Computed values

Task: estimate the DFT (r2SCAN) result for lead orthogermanate [No. 26].
Answer: average distance between Ge and its 3 nearest neighbours 1.922 Å

Task: estimate the DFT (r2SCAN) result for Cs$_2$Ge$_2$Se$_4$Sr [No. 12].
Answer: average distance between Ge and its 3 nearest neighbours 2.599 Å